When S3SeTe2Zr3 in Cm (under biaxial strain of +3% in the (001) plane, other dimensions fixed) is calculated with rVV10, the strain energy is 19.80 meV/atom and the direction-averaged in-plane stress σip (positive for tension) is 3.723 GPa.